Simulation summary

Task: estimate the r2SCAN result for a Zn atom (bonded to 4 O; to 3 O without the defect; 2.46 Å from the defect) at interstitial H (charge -1; as a hydroxyl; nearest metals Ga at 2.4 Å, Zn at 2.5 Å, Ga at 2.8 Å, Ga at 2.9 Å and In at 3.0 Å) in amorphous 4:2:3 indium-gallium-zinc oxide (remark: such values missed their lab check; a learned potential made the glass; it may ionize in a larger cell; metals trap two of the electrons, and in HSE06 such forms are almost never as stable as charge +1; includes a lasting rearrangement of the glass).
Answer: quadrupole coupling C_Q of ⁶⁷Zn -27.2 MHz and field-gradient asymmetry η 0.24

Q: What does HSE06 on r2SCAN geometries give for a Zn atom (bonded to 4 O; to 5 O without the defect; 2.58 Å from the defect) at an O vacancy holding one H (charge -1; as H on metal; the missing O was bonded to 2 Ga and 2 Zn; nearest metals Ga at 1.3 Å, Zn at 1.8 Å, Zn at 2.0 Å, Zn at 3.1 Å and Ga at 3.6 Å) in amorphous 1:3:6 indium-gallium-zinc oxide (remark: such values missed their lab check; a learned potential made the glass; metals trap two of the electrons, and in HSE06 such forms are almost never as stable as charge +1; includes a lasting rearrangement of the glass)?
A: The quadrupole coupling C_Q of ⁶⁷Zn is 30.1 MHz.

Task: estimate the r2SCAN with semicore states result for a Zn atom (bonded to 4 O at 1.91 to 2.11 Å) in a-InGaZnO<sub>4</sub> (cooling rate 270 K/ps) (non-defective cell, melt-quench realization 5) (remark: such values missed their lab check; a learned potential made the glass).
Answer: quadrupole coupling C_Q of ⁶⁷Zn 24.3 MHz

Q: What does HSE06 on r2SCAN geometries give for a Zn atom (bonded to 4 O at 1.89 to 2.02 Å) in amorphous 1:1:4 indium-gallium-zinc oxide (non-defective cell, melt-quench realization 1) (remark: such values missed their lab check; a learned potential made the glass)?
A: The quadrupole coupling C_Q of ⁶⁷Zn is -18.0 MHz.

Task: estimate the HSE06 on r2SCAN geometries result for a Zn atom (bonded to 5 O at 1.93 to 2.32 Å) in amorphous 1:1:2 indium-gallium-zinc oxide (non-defective cell, melt-quench realization 6) (remark: such values missed their lab check; a learned potential made the glass).
Answer: quadrupole coupling C_Q of ⁶⁷Zn -24.0 MHz

Task: estimate the HSE06 on r2SCAN geometries result for a Zn atom (bonded to 4 O; 3.56 Å from the defect) at an O vacancy (charge +2; the missing O was bonded to 1 In and 3 Zn; nearest metals In at 2.1 Å, Zn at 2.3 Å, Zn at 2.7 Å, Zn at 3.1 Å and Zn at 3.2 Å) in a-InZnO (In:Zn = 1:3) (remark: such values missed their lab check; a learned potential made the glass).
Answer: quadrupole coupling C_Q of ⁶⁷Zn 11.1 MHz

Task: estimate the HSE06 on r2SCAN geometries result for a Zn atom (bonded to 4 O; 3.78 Å from the defect) at interstitial H (charge -1; as H on metal; nearest metals Zn at 1.7 Å, Zn at 1.8 Å, Ga at 2.5 Å, Zn at 3.1 Å and Ga at 3.3 Å) in a-GaZnO (Ga:Zn = 1:1) (remark: such values missed their lab check; a learned potential made the glass; usually not the lowest form at this charge).
Answer: quadrupole coupling C_Q of ⁶⁷Zn 13.6 MHz

Task: estimate the r2SCAN result for a Zn atom (bonded to 4 O; 3.84 Å from the defect) at an O vacancy holding one H (charge +1; as H on metal; the missing O was bonded to 3 In; nearest metals In at 2.1 Å, In at 2.3 Å, In at 2.6 Å, In at 2.9 Å and In at 3.3 Å) in amorphous 5:1:6 indium-gallium-zinc oxide (remark: such values missed their lab check; a learned potential made the glass).
Answer: quadrupole coupling C_Q of ⁶⁷Zn 16.3 MHz and field-gradient asymmetry η 0.75

Task: estimate the LAK on r2SCAN geometries result for a Zn atom (bonded to 4 O; 2.89 Å from the defect) at an O vacancy (charge +2; the missing O was bonded to 4 Zn; nearest metals Zn at 2.1 Å, Zn at 2.3 Å, Zn at 2.3 Å, Zn at 2.4 Å and Zn at 2.9 Å) in a-GaZnO (Ga:Zn = 1:5) (remark: such values missed their lab check; a learned potential made the glass).
Answer: quadrupole coupling C_Q of ⁶⁷Zn -20.6 MHz

Q: What does HSE06 on r2SCAN geometries give for a Zn atom (bonded to 4 O and 1 H; to 4 O without the defect; 1.74 Å from the defect) at interstitial H (charge -1; as H on metal; nearest metals Zn at 1.7 Å, Zn at 1.7 Å, In at 2.7 Å, In at 3.2 Å and Zn at 3.4 Å) in amorphous 2:1:2 indium-gallium-zinc oxide (remark: such values missed their lab check; a learned potential made the glass; usually not the lowest form at this charge)?
A: The quadrupole coupling C_Q of ⁶⁷Zn is 18.1 MHz.

Q: What does LAK on r2SCAN geometries give for a Zn atom (bonded to 5 O; 2.50 Å from the defect) at interstitial H (charge -1; as a hydroxyl; nearest metals Zn at 2.3 Å, Zn at 2.5 Å, In at 2.7 Å, In at 2.9 Å and In at 2.9 Å) in a-InZnO (In:Zn = 2:1) (remark: such values missed their lab check; a learned potential made the glass; it may ionize in a larger cell; metals trap two of the electrons, and in HSE06 such forms are almost never as stable as charge +1; includes a lasting rearrangement of the glass)?
A: The quadrupole coupling C_Q of ⁶⁷Zn is 16.0 MHz.

Q: What does HSE06 on r2SCAN geometries give for a Zn atom (bonded to 3 O; to 4 O without the defect; 3.43 Å from the defect) at an O vacancy holding one H (charge -1; as H on metal; the missing O was bonded to 4 Zn; nearest metals Zn at 1.8 Å, Zn at 1.9 Å, Zn at 2.2 Å, Zn at 2.8 Å and Zn at 3.4 Å) in a-InZnO (In:Zn = 1:5) (remark: such values missed their lab check; a learned potential made the glass; it may ionize in a larger cell; metals trap two of the electrons, and in HSE06 such forms are almost never as stable as charge +1; the sign means little, as η is near 1)?
A: The quadrupole coupling C_Q of ⁶⁷Zn is 17.2 MHz.

Q: What does HSE06 on r2SCAN geometries give for a Zn atom (bonded to 4 O at 1.91 to 2.02 Å) in amorphous 3:1:1 indium-gallium-zinc oxide (non-defective cell, melt-quench realization 2) (remark: such values missed their lab check; a learned potential made the glass; the sign means little, as η is near 1)?
A: The quadrupole coupling C_Q of ⁶⁷Zn is -14.6 MHz.

Q: What does r2SCAN give for a Zn atom (bonded to 4 O; to 5 O without the defect; 2.46 Å from the defect) at interstitial H (charge -1; as a hydroxyl; nearest metals Zn at 2.4 Å, Zn at 2.5 Å, In at 2.7 Å, In at 2.7 Å and In at 3.5 Å) in a-InZnO (In:Zn = 5:1) (remark: such values missed their lab check; a learned potential made the glass; it may ionize in a larger cell; metals trap two of the electrons, and in HSE06 such forms are almost never as stable as charge +1; includes a lasting rearrangement of the glass)?
A: The quadrupole coupling C_Q of ⁶⁷Zn is 36.1 MHz and the field-gradient asymmetry η is 0.18.

Q: What does LAK on r2SCAN geometries give for a Zn atom (bonded to 4 O; 3.94 Å from the defect) (the higher in coupling of 2 such) at an O vacancy holding two H (charge +2; as one H on metal and a hydroxyl; the missing O was bonded to 2 In and 2 Zn; nearest metals Zn at 2.0 Å, In at 2.1 Å, In at 2.6 Å, Zn at 3.0 Å and Zn at 3.0 Å) in amorphous In-Zn oxide (In:Zn = 1:2) (remark: such values missed their lab check; a learned potential made the glass)?
A: The quadrupole coupling C_Q of ⁶⁷Zn is 35.3 MHz.

Q: What does r2SCAN give for a Zn atom (bonded to 4 O and 1 H; to 5 O without the defect; 1.90 Å from the defect) at an O vacancy holding one H (charge -1; as H on metal; the missing O was bonded to 3 In and 1 Zn; nearest metals In at 1.7 Å, Zn at 2.1 Å, In at 2.5 Å, In at 2.6 Å and In at 3.4 Å) in amorphous In-Ga-Zn oxide (In:Ga:Zn = 5:1:3) (remark: such values missed their lab check; a learned potential made the glass; it may ionize in a larger cell; metals trap two of the electrons, and in HSE06 such forms are almost never as stable as charge +1)?
A: The quadrupole coupling C_Q of ⁶⁷Zn is -23.0 MHz and the field-gradient asymmetry η is 0.80.

Task: estimate the LAK on r2SCAN geometries result for a Zn atom (bonded to 5 O; 3.85 Å from the defect) at an O vacancy holding one H (charge +1; as H on metal; the missing O was bonded to 3 Ga; nearest metals Ga at 2.0 Å, Ga at 2.4 Å, Ga at 2.5 Å, Ga at 3.1 Å and Zn at 3.5 Å) in a-GaZnO (Ga:Zn = 5:1) (remark: such values missed their lab check; a learned potential made the glass).
Answer: quadrupole coupling C_Q of ⁶⁷Zn -10.0 MHz

Task: estimate the r2SCAN result for a Zn atom (bonded to 5 O; 3.90 Å from the defect) at an O vacancy holding one H (charge -1; as H on metal; the missing O was bonded to 3 In and 1 Zn; nearest metals In at 1.7 Å, In at 2.1 Å, In at 2.5 Å, In at 2.7 Å and Zn at 3.7 Å) in amorphous 3:1:2 indium-gallium-zinc oxide (remark: such values missed their lab check; a learned potential made the glass; it may ionize in a larger cell; metals trap two of the electrons, and in HSE06 such forms are almost never as stable as charge +1).
Answer: quadrupole coupling C_Q of ⁶⁷Zn -23.2 MHz and field-gradient asymmetry η 0.35

Task: estimate the r2SCAN result for a Zn atom (bonded to 4 O; 3.68 Å from the defect) at an O vacancy holding two H (charge +2; as one H on metal and a hydroxyl; the missing O was bonded to 4 In; nearest metals In at 2.0 Å, In at 2.3 Å, In at 2.4 Å, In at 2.7 Å and In at 3.6 Å) in amorphous 2:1:1 indium-gallium-zinc oxide (remark: such values missed their lab check; a learned potential made the glass).
Answer: quadrupole coupling C_Q of ⁶⁷Zn -15.0 MHz and field-gradient asymmetry η 0.83